Calculated properties

Task: estimate the DD-PBE0 on HSE06 geometries result for a pair made of nitrogen substituting for oxygen and yttrium substituting for germanium in α-quartz GeO2 (charge 0, spin 1, about C1 symmetry, nucleus: O with 2 Ge at 1.74 Å, 3.03 Å from the atom with the most spin).
Answer: ¹⁷O isotropic hyperfine coupling constant -4.04 MHz, ¹⁷O dipolar hyperfine coupling T (A∥ = a_iso + 2T) -1.02 MHz, electric quadrupole interaction constant eQV_zz/h of O-17 -7.68 MHz and spin density integrated over the atom's Voronoi cell 0.011 electrons

Task: estimate the ωB97M-V//r2SCAN+rVV10 result for the etch reaction MgF2(s) + Hacnac(g) → MgF(acnac)(g) + HF(g) (acnac = 4-iminopent-2-en-2-olate) of periodic bulk crystal of MgF2 [P42/mnm] (remark: only r2SCAN+rVV10 has a lab check's verdict).
Answer: energy change of the overall reaction per etched atom 3.54 eV

Task: estimate the LDA result for monoclinic (P21/c) ZrO2 with Eu on 6.25% of the cation sites and compensating vacancies on 1.56% of the O sites (stress-free, one quasi-random Zr30Eu2O63 cell) (remark: not checked against measurements).
Answer: energy relative to the polar orthorhombic Pca2_1 phase -24.8 meV per formula unit

Q: What does optB88-vdW//rev-vdW-DF2 give for the elementary step SiHCl3* → SiCl3* + H* on CoSi(100) (Co/Si termination) precovered with 1.9 cyclopentadienyl (Cp) per nm² (simulation cell of 1.56 nm² in the surface plane) (remark: the same calculation in rev-vdW-DF2 missed its lab check on clean surfaces' barriers; it binds differently on the clean surface; the clean surface's cell may differ in width; the clean surface's value is doubtful)?
A: The ΔEa,app (covered − clean), with gas-phase reference states is 0.80 eV.